Computed values

## a shorted capacitor of tetragonal (P4mm) PbZr0.5Ti0.5O3 (001) between Pt(001) electrodes, 16 cation planes thick, ending in (Zr,Ti)O2 below and PbO above, ordered alloy, fcc Pt strained to fit the film, abrupt single-domain model, polarized toward the top interface, planes counted from the interface that the polarization points away from
r2SCAN+rVV10 results
remark: not checked against measurements
mean cation Bader charge in cation plane 13: 2.46 e
mean cation Bader charge in cation plane 14: 1.40 e
mean cation Bader charge in cation plane 15: 2.46 e
mean cation Bader charge in cation plane 16: 1.12 e

## a shorted capacitor of tetragonal (P4mm) PbZr0.5Ti0.5O3 (001) between Au(001) electrodes, 17 cation planes thick, ending in PbO, ordered alloy, fcc Au strained to fit the film, abrupt single-domain model, planes counted from the interface that the polarization points away from
r2SCAN+rVV10 results
remark: not checked against measurements
mean cation Bader charge in cation plane 13: 1.40 e
mean cation Bader charge in cation plane 14: 2.47 e
mean cation Bader charge in cation plane 15: 1.40 e
mean cation Bader charge in cation plane 16: 2.46 e
mean cation Bader charge in cation plane 17: 1.16 e

## a shorted capacitor of tetragonal (P4mm) PbTiO3 (001) between Ir(001) electrodes, 16 cation planes thick, ending in TiO2 below and PbO above, fcc Ir strained to fit the film, abrupt single-domain model, polarized away from the top interface, planes counted from the interface that the polarization points away from
r2SCAN+rVV10 results
remark: not checked against measurements
mean cation Bader charge in cation plane 13: 1.43 e
mean cation Bader charge in cation plane 14: 2.28 e
mean cation Bader charge in cation plane 15: 1.43 e
mean cation Bader charge in cation plane 16: 2.04 e